gas-phase dissociative ionization e⁻ + Ti(NH2)3(NMe2) → Ti(NH2)2(NMe2) + NH2⁺ + 2 e⁻
functional: ωB97M-V//ωB97X-D3(BJ)
remark: not checked against measurements
thermochemical threshold energy at 0 K: 14.68 eV

gas-phase dissociative ionization e⁻ + 1-C4H8 → CH3CHCHCH2⁺ + H + 2 e⁻, parent molecule: 1-butene
functional: CCSD(T)//ωB97X-D3(BJ)
thermochemical threshold energy at 0 K: 11.02 eV

gas-phase dissociative ionization e⁻ + toluene → CH2Ph + H⁺ + 2 e⁻
functional: r2SCAN-D4//ωB97X-D3(BJ)
thermochemical threshold energy at 0 K: 17.18 eV

dissociative ionization of gaseous SiHCl2Br into SiHCl2 + Br⁺ + 2 e⁻ by electron impact
functional: ωB97M-V//ωB97X-D3(BJ)
remark: not checked against measurements
thermochemical threshold energy at 0 K: 15.67 eV

the gas-phase dissociative electron attachment e⁻ + CoMe(CO)4 → Co(CO)4 + CH3⁻
functional: r2SCAN-D4//ωB97X-D3(BJ)
remark: not checked against measurements; the double hybrid and the other functionals disagree
thermochemical threshold energy at 0 K: 1.79 eV

gas-phase ion-pair formation e⁻ + Ni(EtCp)H → NiH⁺ + EtCp⁻ + e⁻
functional: r2SCAN-D4//ωB97X-D3(BJ)
remark: not checked against measurements
thermochemical threshold energy at 0 K: 10.01 eV

dissociative electron capture by gaseous GaFI2 to give GaI2⁻ and atomic fluorine
functional: PBE0-D3(BJ)//ωB97X-D3(BJ)
remark: not checked against measurements
thermochemical threshold energy at 0 K: 1.79 eV

gas-phase electron-impact dissociative ionization Mo(C4H6)(CO)4 + e⁻ → CO⁺ + Mo(C4H6)(CO)3 + 2e⁻, ligand: butadiene
functional: r2SCAN-D4//ωB97X-D3(BJ)
remark: not checked against measurements
thermochemical threshold energy at 0 K: 15.26 eV

gas-phase dissociative electron attachment e⁻ + Mo(NtBu)2Br2 → Mo(NtBu)Br2⁻ + NtBu
functional: ωB97M-V//ωB97X-D3(BJ)
remark: not checked against measurements; the double hybrid and the other functionals disagree; a ground state's spin is unsure
thermochemical threshold energy at 0 K: 2.49 eV

reaction CrOCl(g) + e⁻ → CrO⁺(g) + Cl⁻(g) + e⁻
functional: CCSD(T)//ωB97X-D3(BJ)
remark: not checked against measurements; some of this molecule's thresholds have a large triples correction; spin-contaminated
thermochemical threshold energy at 0 K: 9.09 eV

gas-phase dissociative ionization e⁻ + AlH2(NEtMe2) → AlH(NEtMe2) + H⁺ + 2 e⁻
functional: CCSD(T)//ωB97X-D3(BJ)
remark: not checked against measurements
thermochemical threshold energy at 0 K: 16.10 eV

the gas-phase dissociative ionization e⁻ + NbCl5(NH3) → NbCl5 + NH3⁺ + 2 e⁻
functional: B2GP-PLYP-D3(BJ)//ωB97X-D3(BJ)
remark: not checked against measurements
thermochemical threshold energy at 0 K: 11.15 eV

dissociative ionization of gaseous AlOF into AlF + O⁺ + 2 e⁻ by electron impact
functional: PBE0-D3(BJ)//ωB97X-D3(BJ)
remark: not checked against measurements
thermochemical threshold energy at 0 K: 17.78 eV

the gas-phase dissociative ionization e⁻ + AlCl2(OH2) → AlCl2 + H2O⁺ + 2 e⁻
functional: r2SCAN-D4//ωB97X-D3(BJ)
remark: not checked against measurements
thermochemical threshold energy at 0 K: 13.21 eV

the gas-phase dissociative electron attachment e⁻ + ReO(NH2) → Re(NH2) + O⁻
functional: B2GP-PLYP-D3(BJ)//ωB97X-D3(BJ)
remark: not checked against measurements
thermochemical threshold energy at 0 K: 5.59 eV

the gas-phase ion-pair formation e⁻ + GaBr3(OMe2) → GaBr3⁻ + Me2O⁺ + e⁻
functional: PBE0-D3(BJ)//ωB97X-D3(BJ)
remark: not checked against measurements
thermochemical threshold energy at 0 K: 8.45 eV

gas-phase dissociative ionization e⁻ + Mo(NtBu)2Me2 → Mo(NtBu)Me2 + NtBu⁺ (rearranged) + 2 e⁻
functional: PBE0-D3(BJ)//ωB97X-D3(BJ)
remark: not checked against measurements; the double hybrid and the other functionals disagree
thermochemical threshold energy at 0 K: 10.87 eV

gas-phase ion-pair formation e⁻ + Zr(allyl)Cl3 → ZrCl3⁻ + allyl⁺ + e⁻
functional: B2GP-PLYP-D3(BJ)//ωB97X-D3(BJ)
remark: not checked against measurements; a ground state's spin is unsure; spin-contaminated
thermochemical threshold energy at 0 K: 9.52 eV

gas-phase dissociative ionization e⁻ + InMe2(SiMe3) → InMe(SiMe3) + CH3⁺ + 2 e⁻
functional: B2GP-PLYP-D3(BJ)//ωB97X-D3(BJ)
remark: not checked against measurements
thermochemical threshold energy at 0 K: 12.35 eV

gas-phase ion-pair formation e⁻ + InMe(OH) → In(OH)⁺ + CH3⁻ + e⁻
functional: ωB97M-V//ωB97X-D3(BJ)
remark: not checked against measurements
thermochemical threshold energy at 0 K: 9.71 eV

the gas-phase dissociative electron attachment e⁻ + PO(OMe)2 → PO(OMe)⁻ + OCH3
functional: B2GP-PLYP-D3(BJ)//ωB97X-D3(BJ)
remark: not checked against measurements
thermochemical threshold energy at 0 K: 1.64 eV

gas-phase DEA pathway from AuCl(PF3) to the fragment anion PF3⁻ and its neutral counterpart AuCl
functional: r2SCAN-D4//ωB97X-D3(BJ)
remark: not checked against measurements
thermochemical threshold energy at 0 K: 2.82 eV

dissociative electron capture by gaseous TiH2F2 to give TiH2F⁻ and atomic fluorine
functional: CCSD(T)//ωB97X-D3(BJ)
remark: not checked against measurements
thermochemical threshold energy at 0 K: 5.11 eV

fragmentation of an isolated RhCl2(NH2) molecule into RhCl2⁻ and NH2 upon electron attachment
functional: CCSD(T)//ωB97X-D3(BJ)
remark: not checked against measurements; some of this molecule's thresholds have a large triples correction; a ground state's spin is unsure
thermochemical threshold energy at 0 K: -1.06 eV

gas-phase dissociative ionization e⁻ + GaMe3(NMe3) → GaMe3 + NMe3⁺ + 2 e⁻
functional: r2SCAN-D4//ωB97X-D3(BJ)
remark: not checked against measurements
thermochemical threshold energy at 0 K: 8.34 eV

gas-phase ion-pair formation e⁻ + TiCl4(SMe2) → TiCl4⁻ + Me2S⁺ + e⁻
functional: B2GP-PLYP-D3(BJ)//ωB97X-D3(BJ)
remark: not checked against measurements
thermochemical threshold energy at 0 K: 6.48 eV

gas-phase dissociative electron attachment e⁻ + InBr3(PMe3) → InBr2(PMe3) + Br⁻
functional: PBE0-D3(BJ)//ωB97X-D3(BJ)
remark: not checked against measurements
thermochemical threshold energy at 0 K: 0.23 eV

gas-phase dissociative ionization e⁻ + 1-C6H12 → CH3CH2CHCH2CHCH2 + H⁺ + 2 e⁻, parent molecule: 1-hexene
functional: r2SCAN-D4//ωB97X-D3(BJ)
thermochemical threshold energy at 0 K: 17.57 eV

gas-phase dissociative ionization e⁻ + TaCl(NMe2) → TaCl + NMe2⁺ + 2 e⁻
functional: r2SCAN-D4//ωB97X-D3(BJ)
remark: not checked against measurements; a ground state's spin is unsure; the ion is taken intact, though it has a lower isomer
thermochemical threshold energy at 0 K: 13.05 eV

the gas-phase dissociative ionization e⁻ + SnO2 → SnO⁺ + O + 2 e⁻
functional: ωB97M-V//ωB97X-D3(BJ)
remark: not checked against measurements; unsure, as CCSD(T) disagrees
thermochemical threshold energy at 0 K: 11.72 eV

gas-phase DEA reaction AlHBr2 + e⁻ → AlBr2 + H⁻
functional: r2SCAN-D4//ωB97X-D3(BJ)
remark: not checked against measurements
thermochemical threshold energy at 0 K: 2.63 eV

the gas-phase dissociative electron attachment e⁻ + GeH3(iPr) → GeH2(iPr) + H⁻
functional: PBE0-D3(BJ)//ωB97X-D3(BJ)
remark: not checked against measurements
thermochemical threshold energy at 0 K: 2.87 eV